DFT results

HgZn₂Te₃ (mercury zinc telluride) (space group Imm2) was studied in PBEsol, where its conduction-band effective mass equals 0.04 mₑ. Within HSE06, Mo3Ge4Si2 (space group C222) is found to have a conduction-band effective mass of 0.45 mₑ. ordered Al₀.₅In₁.₅SSe₂ (space group Cm) was studied in PBEsol, where its conduction-band effective mass equals 0.23 mₑ. CaAg₂Se₂ (calcium silver selenide) (space group P3̄m1) was studied in r2SCAN, where its conduction-band effective mass equals 0.14 mₑ. Within WC, Tl₂AlH₅ (thallium aluminum hydride) (space group P4/mmm) is found to have a conduction-band effective mass of 0.24 mₑ. Within HSE06+D3(BJ), AuRhF4 (space group Cmmm) is found to have a conduction-band effective mass of 0.70 mₑ. Within r2SCAN, YInS₂ (yttrium indium sulfide) (space group P6₃/mmc) is found to have a conduction-band effective mass of 0.44 mₑ. LiLuSeTe (space group P3m1) was studied in r2SCAN (remark: doubtful), where its conduction-band effective mass equals 0.73 mₑ. the Li-Zr-Pt-Ga compound LiZrPtGa (space group F4̄3m) was studied in PBEsol, where its conduction-band effective mass equals 1.91 mₑ. Within r2SCAN, RbMgInF4 (space group I4mm) is found to have a conduction-band effective mass of 0.61 mₑ. Within r2SCAN, ScNaTe₂ (scandium sodium telluride) (space group P3̄m1) is found to have a conduction-band effective mass of 0.79 mₑ. Within BLYP, half-Heusler ZrRhBi is found to have a conduction-band effective mass of 0.28 mₑ. Within LDA, In₂CH₂ (space group P3̄m1) is found to have a conduction-band effective mass of 0.44 mₑ. Within r2SCAN, SnPb₃SSe₃ (space group R3m) (remark: doubtful) is found to have a conduction-band effective mass of 0.14 mₑ. AgHfVO₅ (silver hafnium vanadium oxide) (space group C2/c) was studied in PBEsol (remark: doubtful), where its conduction-band effective mass equals 1.13 mₑ. Within PBEsol, ordered Na₀.₅Li₀.₅AuF₄ (space group C2/m) (remark: doubtful) is found to have a conduction-band effective mass of 1.32 mₑ. RbCu₃SSe (space group P3m1) was studied in LDA, where its conduction-band effective mass equals 0.42 mₑ. ordered Mg₀.₈Zn₀.₂Se₀.₄Te₀.₆ (space group R3m) was studied in AM05+U, where its conduction-band effective mass equals 0.18 mₑ. PbGeO₄ (space group P2₁/c) was studied in HISS+SOC, where its conduction-band effective mass equals 0.19 mₑ. Within r2SCAN+D3(BJ), Y₂H₂Te₃Se (space group Pm) is found to have a conduction-band effective mass of 0.69 mₑ. ordered Sn₀.₂₅Ge₀.₇₅Se (space group Pm) was studied in TASK, where its conduction-band effective mass equals 0.25 mₑ. Na₂Li₂TiO₄ (sodium lithium titanium oxide) (space group C2/m) was studied in PBEsol (remark: doubtful), where its conduction-band effective mass equals 1.77 mₑ. LuGaO₃ (lutetium gallium oxide) (space group Imma) was studied in r2SCAN, where its conduction-band effective mass equals 0.39 mₑ. KAgMgSeS (space group P1̄) was studied in r2SCAN+D3(BJ), where its conduction-band effective mass equals 0.44 mₑ. Within PBEsol, Ba2SeS2 (space group Cmc21) is found to have a conduction-band effective mass of 0.50 mₑ. Within r2SCAN, Hf2Ti2N4SO (space group Amm2) (remark: doubtful) is found to have a conduction-band effective mass of 0.36 mₑ. Within r2SCAN, ScGaCO (space group P63mc) is found to have a conduction-band effective mass of 0.88 mₑ. Within rSCAN, NaCaAlH₆ (sodium calcium aluminum hydride) (space group F4̄3m) is found to have a conduction-band effective mass of 0.55 mₑ. Within r2SCAN+rVV10, PbB2S2OF2 (space group Cm) is found to have a conduction-band effective mass of 1.01 mₑ. Within LAK, Al4P3N (space group P-43m) (remark: doubtful) is found to have a conduction-band effective mass of 0.30 mₑ. ordered K₀.₆Li₀.₄I (space group Imm2) was studied in r2SCAN, where its conduction-band effective mass equals 0.35 mₑ. SrYAgSe₃ (strontium yttrium silver selenide) (space group Cmcm) was studied in PBEsol, where its conduction-band effective mass equals 0.73 mₑ.